First-principles data

HSE06 on r2SCAN geometries gives a Zn atom (bonded to 4 O; to 5 O without the defect; 2.56 Å from the defect) at an O vacancy holding two H (charge 0; as two H on metals; the missing O was bonded to 4 Zn; nearest metals Zn at 1.7 Å, Zn at 2.0 Å, Zn at 2.1 Å, Zn at 2.6 Å and In at 3.1 Å) in amorphous In-Zn oxide (In:Zn = 1:5) (remark: such values missed their lab check; a learned potential made the glass) a quadrupole coupling C_Q of ⁶⁷Zn of -26.6 MHz.
LAK on r2SCAN geometries gives a Zn atom (bonded to 3 O and 1 H; to 4 O without the defect; 1.93 Å from the defect) at an O vacancy holding two H (charge 0; as two H on metals; the missing O was bonded to 1 In and 3 Zn; nearest metals In at 2.0 Å, Zn at 2.1 Å, Zn at 2.1 Å, Zn at 2.3 Å and In at 3.3 Å) in amorphous In-Zn oxide (In:Zn = 1:3) (remark: such values missed their lab check; a learned potential made the glass) a quadrupole coupling C_Q of ⁶⁷Zn of 29.4 MHz.
HSE06 on r2SCAN geometries predicts that a Zn atom (bonded to 4 O at 1.93 to 2.09 Å) in amorphous gallium zinc oxide with an atomic Ga:Zn ratio of 1:2 (non-defective cell, melt-quench realization 5) (remark: such values missed their lab check; a learned potential made the glass) has a quadrupole coupling C_Q of ⁶⁷Zn of -24.7 MHz.
r2SCAN gives a Zn atom (bonded to 4 O; to 5 O without the defect; 2.11 Å from the defect) at an O vacancy with one H 2.5 Å away (charge -1; as H on metal; the missing O was bonded to 1 In and 3 Zn; the metals nearest to the vacant site are In at 1.6 Å, Zn at 1.8 Å, Zn at 1.8 Å, Zn at 2.1 Å and In at 3.4 Å) in amorphous indium zinc oxide with an atomic In:Zn ratio of 1:2 (remark: such values missed their lab check; a learned potential made the glass; it may ionize in a larger cell; metals trap two of the electrons, and in HSE06 such forms are almost never as stable as charge +1) a quadrupole coupling C_Q of ⁶⁷Zn of -9.5 MHz and a field-gradient asymmetry η of 0.57.
HSE06 on r2SCAN geometries predicts that a Zn atom (bonded to 5 O; 2.47 Å from the defect) at interstitial H (charge +1; as a hydroxyl; nearest metals Zn at 2.4 Å, Zn at 2.4 Å, Zn at 2.5 Å, In at 2.8 Å and Ga at 2.8 Å) in amorphous In-Ga-Zn oxide (In:Ga:Zn = 1:3:6) (remark: such values missed their lab check; a learned potential made the glass; includes a lasting rearrangement of the glass) has a quadrupole coupling C_Q of ⁶⁷Zn of 21.7 MHz.
r2SCAN predicts that a Zn atom (bonded to 3 O; to 4 O without the defect; 2.53 Å from the defect) at an O vacancy with one H 2.3 Å away (charge -1; as H on metal; the missing O was bonded to 2 Ga and 1 Zn; the metals nearest to the vacant site are Ga at 1.6 Å, Ga at 1.8 Å, Zn at 2.5 Å, Zn at 2.9 Å and Zn at 3.3 Å) in amorphous gallium zinc oxide with an atomic Ga:Zn ratio of 1:5 (remark: such values missed their lab check; a learned potential made the glass; metals trap two of the electrons, and in HSE06 such forms are almost never as stable as charge +1) has a quadrupole coupling C_Q of ⁶⁷Zn of 45.5 MHz and a field-gradient asymmetry η of 0.52.
r2SCAN predicts that a Zn atom (bonded to 4 O at 1.93 to 2.05 Å) in amorphous Ga-Zn oxide (Ga:Zn = 2:1) (defect-free, quenched sample 4) (remark: such values missed their lab check; a learned potential made the glass) has a quadrupole coupling C_Q of ⁶⁷Zn of 17.1 MHz and a field-gradient asymmetry η of 0.27.
HSE06 on r2SCAN geometries predicts that a Zn atom (bonded to 5 O at 1.98 to 2.22 Å) in a-In–Ga–Zn–O with cation ratio In:Ga:Zn = 3:2:1 (non-defective cell, melt-quench realization 6) (remark: such values missed their lab check; a learned potential made the glass) has a quadrupole coupling C_Q of ⁶⁷Zn of -8.4 MHz.
r2SCAN gives a Zn atom (bonded to 4 O at 1.87 to 2.04 Å) (the higher in coupling of 2 such) in a-In–Ga–Zn–O with cation ratio In:Ga:Zn = 2:1:3 (non-defective cell, melt-quench realization 7) (remark: such values missed their lab check; a learned potential made the glass) a quadrupole coupling C_Q of ⁶⁷Zn of 20.5 MHz and a field-gradient asymmetry η of 0.70.
HSE06 on r2SCAN geometries gives a Zn atom (bonded to 4 O; to 5 O without the defect; 3.75 Å from the defect) at interstitial H (charge -1; as a hydroxyl; nearest metals Zn at 2.2 Å, In at 2.4 Å, In at 2.5 Å, In at 2.7 Å and In at 3.1 Å) in amorphous indium zinc oxide with an atomic In:Zn ratio of 5:1 (remark: such values missed their lab check; a learned potential made the glass; the structure isn't a minimum in HSE06; it may ionize in a larger cell; metals trap two of the electrons, and in HSE06 such forms are almost never as stable as charge +1; includes a lasting rearrangement of the glass) a quadrupole coupling C_Q of ⁶⁷Zn of 19.4 MHz.
r2SCAN predicts that a Zn atom (neighbours O at 1.94, 1.99 and 2.03 Å; H at 1.67 Å; nearest metal Zn at 2.69 Å; 1.67 Å from the defect) at an O vacancy with one H 2.1 Å away (charge -1; as H on metal; the missing O was bonded to 1 Ga and 3 Zn; the metals nearest to the vacant site are Ga at 1.5 Å, Zn at 1.7 Å, Zn at 1.8 Å, Zn at 2.0 Å and Zn at 3.3 Å) in a-In–Ga–Zn–O with cation ratio In:Ga:Zn = 1:1:2 (remark: such values missed their lab check; a learned potential made the glass; it may ionize in a larger cell; metals trap two of the electrons, and in HSE06 such forms are almost never as stable as charge +1) has a quadrupole coupling C_Q of ⁶⁷Zn of 10.8 MHz and a field-gradient asymmetry η of 0.81.
HSE06 on r2SCAN geometries gives a Zn atom (bonded to 4 O; 2.59 Å from the defect) at an O vacancy (charge 0; the missing O was bonded to 3 Ga; nearest metals Ga at 1.6 Å, Ga at 2.5 Å, Zn at 2.6 Å, Ga at 2.6 Å and Ga at 3.3 Å) in a-In–Ga–Zn–O with cation ratio In:Ga:Zn = 1:3:2 (remark: such values missed their lab check; a learned potential made the glass) a quadrupole coupling C_Q of ⁶⁷Zn of 23.1 MHz.